wurtzite GaN in P63mc, Be on Ga's site next to Sc on Ga's site, charge 0, Cs symmetry, local vibrational mode: the 2nd highest of 5 by HSE06 at r2SCAN's lattice -> vibrational frequency in the harmonic approximation 802 1/cm
α-cristobalite SiO2(101) with 4.9 single silanols per nm², band of the Hf-O stretch of OH bonded to Hf (mixed with the bend of OH bonded to Hf; the lower in wavenumber of 2 such; 2 modes per cell) at the reacting site before the step Hf-O-H* + ZrCl4 → Hf-O-ZrCl3* + HCl (earlier: HfCl4 binds at O-H and loses Cl as HCl, then H2O replaces the grafted group's Cl with OH, releasing HCl (three times)), 1.6 nm² cell by rev-vdW-DF2 (remark: such values missed their lab check in r2SCAN+rVV10) -> intensity-weighted ⟨ν̃_harm⟩ 531 1/cm
bare InAs(110), band of the antisymmetric N-C stretch of CH3 bonded to N (one mode per cell) at the reacting site after the step SiMe3(NMe2) → SiMe3* + NMe2*, 1.6 nm² cell by r2SCAN+rVV10 (remark: the product may have lower forms) -> vibrational frequency in the harmonic approximation 1190 1/cm, harmonic freq. (deuterated, H → D) 1182 1/cm
tetragonal germanium oxide, H_i-As_Ge, charge 0, C1 symmetry, local vibrational mode: the highest of 2, mainly a stretch of O-H by PBEsol at r2SCAN's lattice -> vibrational frequency in the harmonic approximation 3102 1/cm
pristine Ir(111), band of the antisymmetric C-H stretch of CH3 bonded to N (2 modes per cell) at the reacting site before the step SiMe3* → SiMe2* + Me* (earlier: SiMe3(NMe2) dissociates at its bond to NMe2), 1.0 nm² cell by rev-vdW-DF2 (remark: such values missed their lab check in r2SCAN+rVV10) -> intensity-weighted ⟨ν̃_harm⟩ 2979 1/cm
β-Si3N4(0001) (NH2: 6.0 nm⁻², NH: 6.0 nm⁻²), band of the antisymmetric N-H stretch of weakly hydrogen-bonded NH2 bonded to Si (one mode per cell) at the reacting site after the step N-H* + Hf(NEtMe)4 → N-Hf(NEtMe)3* + HNEtMe, 1.5 nm² cell by r2SCAN+rVV10 (remark: such values missed their lab check in r2SCAN+rVV10; the product may have lower forms) -> vibrational frequency in the harmonic approximation 3595 1/cm, harmonic freq. (deuterated, H → D) 2650 1/cm
sphalerite zinc telluride, N_Te-Al_Zn, charge 0, C3v symmetry, local vibrational mode: the 3rd highest of 4 found about its light atoms by PBEsol at r2SCAN's lattice (remark: further local modes may be missing) -> harmonic frequency calculated in the 64-atom host supercell with one k-point 288 1/cm
bare MgO(100), band of the antisymmetric deformation of CH3 bonded to Si (mixed with the antisymmetric deformation of CH3 bonded to N; 3 modes per cell) at the reacting site after the step SiMe3(NMe2) → SiMe3* + NMe2*, 1.4 nm² cell by r2SCAN+rVV10 (remark: such values missed their lab check in r2SCAN+rVV10; the product may have lower forms) -> intensity-weighted ⟨ν̃_harm⟩ 1432 1/cm, harmonic freq. (deuterated, H → D) 1033 1/cm
Si(100)-(2×1), with one OH and one H on each dimer, and every OH on the same side of the row, band of the antisymmetric Hf-O stretch of O bonded to Hf and Si (mixed with the Si-O stretch of O bonded to Hf and Si; one mode per cell) at the reacting site after the step O-H* + O-HfCl3* → (O)2HfCl2* + HCl (earlier: HfCl4 binds at O-H and loses Cl as HCl), 1.2 nm² cell by PBEsol (remark: the product may have lower forms) -> vibrational frequency in the harmonic approximation 525 1/cm
c-boron nitride, H_i-V_B, charge -2, C3v symmetry, local vibrational mode: the only one, mainly a stretch of N-H by r2SCAN -> vibrational frequency in the harmonic approximation 2871 1/cm, harmonic frequency with the defect's H replaced by D 2104 1/cm, mode wavenumber in the harmonic approximation (one N 1.05 Å from the defect's H labelled as ¹⁵N rather than ¹⁴N) 2865 1/cm
pristine Rh(111), band of the bend of CH bonded to two C and Ru (mixed with the C-C stretch of CH bonded to two C and Ru; the highest in wavenumber of 6 such; 2 modes per cell) at the reacting site after the step RuCp2 → Ru(C5H5)* + C5H5*, 1.0 nm² cell by PBEsol (remark: such values missed their lab check in r2SCAN+rVV10; the product may have lower forms) -> intensity-weighted ⟨ν̃_harm⟩ 1398 1/cm
2H-tungsten(IV) selenide, O_Se-O_Se, 2H polytype, at the measured lattice, charge 0, D3h symmetry, local vibrational mode: the 3rd highest of 4, shared by the defect's O and O, 2-fold degenerate by HSE06 -> vibrational frequency in the harmonic approximation 492 1/cm
uncovered GaAs(110), band of the rock of CH3 bonded to N (the lower in wavenumber of 2 such; 3 modes per cell) at the reacting site after the step SiMe3(NMe2) → SiMe3* + NMe2*, 1.4 nm² cell by r2SCAN+rVV10 (remark: the product may have lower forms) -> intensity-weighted ⟨ν̃_harm⟩ 1107 1/cm, harmonic freq. (deuterated, H → D) 865 1/cm
ZrSiO4 in I41/amd, vacancy of O next to interstitial H, charge -2, C1 symmetry, local vibrational mode: the only one, mainly a stretch of Zr-H by r2SCAN -> vibrational frequency in the harmonic approximation 1659 1/cm, harmonic frequency calculated in the 96-atom host supercell with one k-point 1673 1/cm, harmonic frequency with the defect's H replaced by D 1183 1/cm
wurtzite ZnO in P63mc, Ag on Zn's site next to Al on Zn's site, charge +1, C1 symmetry, local vibrational mode: the 8th highest of 8, in a phonon gap by r2SCAN (remark: its lab check passed, but had no case like this) -> vibrational frequency in the harmonic approximation 287 1/cm, ω_harm (¹⁶O→¹⁸O, one O at 1.75 Å from defect Al) 281 1/cm
baddeleyite (zirconium oxide), La_Zr-C_O, charge +3, at a 3-fold site of O, C1 symmetry, local vibrational mode: the highest of 3 by RPBE at r2SCAN's lattice (remark: its lab check passed, but had no case like this; the structure may be metastable in r2SCAN) -> vibrational frequency in the harmonic approximation 1255 1/cm
a-InGaZnO4 terminated by OH at an areal density of 6.9 nm⁻², band of the bend of OH bonded to Ga and In (the higher in wavenumber of 2 such; one mode per cell) at the reacting site before the step O-ZrCl3* + H2O → O-ZrCl2(OH)* + HCl (earlier: ZrCl4 binds at O-H and loses Cl as HCl), 1.2 nm² cell by PBEsol (remark: such values missed their lab check in r2SCAN+rVV10; one small patch, and a learned potential made the glass; other bonds also changed, which the equation doesn't show) -> vibrational frequency in the harmonic approximation 1105 1/cm
pristine Mo(110), band of the symmetric Si-C stretch of CH3 bonded to Mo and Si (one mode per cell) at the reacting site before the step Cl* + SiMe3* → SiMe3Cl (earlier: SiMe3Cl dissociates at its bond to Cl), 1.1 nm² cell by PBEsol (remark: such values missed their lab check in r2SCAN+rVV10) -> vibrational frequency in the harmonic approximation 585 1/cm
Ru(0001) covered by a quarter monolayer of hcp-hollow O in a (2×2) structure, band of the antisymmetric deformation of CH3 bonded to Al and Ru (the higher in wavenumber of 2 such; one mode per cell) at the reacting site after the step AlMe3 → AlMe2* + Me*, 1.0 nm² cell by rev-vdW-DF2 (remark: such values missed their lab check in r2SCAN+rVV10; the product may have lower forms) -> vibrational frequency in the harmonic approximation 1360 1/cm
hydroxylated (-111) face of monoclinic-phase HfO2 with singly coordinated OH at 2.3 nm⁻² and bridging OH at 2.3 nm⁻², band of the Hf-O stretch of OH bonded to two Hf (mixed with the bend of OH bonded to two Hf; the higher in wavenumber of 2 such; one mode per cell) at the reacting site after the step O-H* + HfBr4 → O-HfBr3* + HBr, 1.3 nm² cell by rev-vdW-DF2 (remark: such values missed their lab check in r2SCAN+rVV10; the product may have lower forms; less sure, as it couples to atoms that were held) -> vibrational frequency in the harmonic approximation 594 1/cm
hydroxylated hexagonal La2O3(0001) at a coverage of 10.0 OH per nm², band of the bend of OH bonded to three La (mixed with the Hf-O stretch of O bonded to Hf and three La; skeletal bend at La bonded to eight O; the 2nd highest in wavenumber of 3 such; one mode per cell) at the reacting site after the step O-HfCl3* + H2O → O-HfCl2(OH)* + HCl (earlier: HfCl4 binds at O-H and loses Cl as HCl), 1.2 nm² cell by r2SCAN+rVV10 (remark: such values missed their lab check in r2SCAN+rVV10; one of several forms of this termination; the product may have lower forms; less sure, as it couples to atoms that were held) -> vibrational frequency in the harmonic approximation 648 1/cm
Si0.5Ge0.5(100) with OH bonded to each dimer's Si and H bonded to its Ge, alternating from side to side along the dimer row, band of the bend of GeH bonded to Ge and two Si (2 modes per cell) at the reacting site before the step O-H* + MoO2Cl2 → O-MoO2Cl* + HCl, 1.2 nm² cell by rev-vdW-DF2 (remark: one random arrangement of the alloy) -> intensity-weighted ⟨ν̃_harm⟩ 531 1/cm
4H-SiC in P63mc, C on Si's site next to Mg on Si's site, 4H polytype, charge +1, Cs symmetry, local vibrational mode: the 2nd highest of 4 by RPBE at r2SCAN's lattice (remark: the ground state's spin is unsure; may lie within the host's longitudinal optical band) -> vibrational frequency in the harmonic approximation 976 1/cm
zinc-blende indium(III) phosphide in F-43m, Li_In defect, charge -2, Td symmetry, local vibrational mode: the 3rd highest of 3, 3-fold degenerate, in a phonon gap by RPBE at r2SCAN's lattice (remark: its lab check passed, but had no case like this) -> harmonic frequency calculated in the 64-atom host supercell with one k-point 224 1/cm